Calculated properties

Compound  Space group  Case  Method  Remark  Thermopower S with 1e+18 carriers/cm³ at 900 K [uV/K]  Thermopower S with 1e+19 carriers/cm³ at 900 K [uV/K]  Thermopower S with 1e+20 carriers/cm³ at 900 K [uV/K]  Thermopower S with 1e+21 carriers/cm³ at 900 K [uV/K]
Zr3O3N2  Cmcm  holes  HSE06 + spin-orbit coupling  -  815  617  419  227
rock-salt scandium(III) nitride  -  holes  r²SCAN + spin-orbit coupling  The undoped crystal's own electrons and holes change the coefficient by 10 μV/K or more up to 10¹⁹ per cm³ at 600 K and up to 10²⁰ at 900 K, and the second set's often at heavier doping and lower temperature too. Those values, of which some even have their sign reversed, hang on the gap, and on giving electrons and holes the same relaxation time. r2SCAN usually makes a gap too narrow. HSE06 gives these bands a gap of 0.91 eV  -73  31  230  96
molybdenum sulfoselenide  P-6m2, #187  electrons  HSE06 + spin-orbit coupling  -  -494  -420  -225  -71
cesium samarium oxide CsSmO2  P63/mmc, #194  electrons  r²SCAN + spin-orbit coupling  -  -661  -463  -269  -101